Calculated properties

Q: What does EAM (force field) give for the (001) WPd4 surface (space group I4/m) (film 9.6 angstroms in thickness)?
A: The E_surf is 1.71 J m-2.

Task: estimate the r²SCAN result for the (11-20) LaNi2Ga surface (space group R-3m) (film 12.4 angstroms in thickness).
Answer: nearest-neighbor distance averaged over all atoms 2.491 Å, film thickness t from the outermost nuclear positions 10.80 Å and min. internuclear distance 2.371 Å

Q: What does PBEsol+DMFT give for neutral copper on the zirconium site in Cu2MnZrS4 (space group Fmm2) (32-site supercell)?
A: The maximum dynamically screened moment of a d shell in the paramagnetic state is 4.656 μ_B and the max. instantaneous d moment is 4.695 μ_B.

Task: estimate the r²SCAN result for substitutional silicon on the oxygen site in rock-salt BaO (Si doping level: 6.25%) (remark: doubtful).
Answer: maximum site-projected spin moment 1.074 μ_B

Q: What does HSE give for WPd12 (space group Im-3)?
A: The density of states N(E) averaged over approximately E_F ± 0.4 eV is 0.705 states/eV per atom.

Task: estimate the r²SCAN result for Pt7Ga2Sn (space group I4/mmm).
Answer: density of states N(E) averaged over approximately E_F ± 0.2 eV 0.310 states/eV per atom

Task: estimate the r²SCAN result for the (001) NiWO4 surface (space group P2_1/c) (film 7.5 angstroms in thickness).
Answer: net magnetization 0.33 Bohr magnetons per atom

Task: estimate the r²SCAN result for RhNiCuZn (space group F-43m).
Answer: formation energy -0.11 eV per atom

Q: What does HSE give for a 2D form of Cu2CrSe4 (space group P-42m) (1L nanosheet)?
A: The IP is 5.47 eV.

Task: estimate the LDA (VWN) result for VSiGe (space group P3_212) (remark: doubtful: it includes the strain energy of another functional's geometry).
Answer: enthalpy of mixing ΔH_mix from the P6222 end members VSi2 and VGe2 29.48 meV atom⁻¹

Q: What does PET-MAD-S 1.6 (machine-learned potential) give for a neutral copper-site vacancy (4-fold site) in covellite CuS (space group P6_3/mmc) (36-atom host supercell, S-rich regime)?
A: The formation energy E_f is 0.41 eV.

Task: estimate the r²SCAN result for substitutional phosphorus on the tellurium site (site 2 of 2) in Zn5STe4 (space group Cm) (1 of 12 replaced) (remark: doubtful).
Answer: substitutional energy 1.16 eV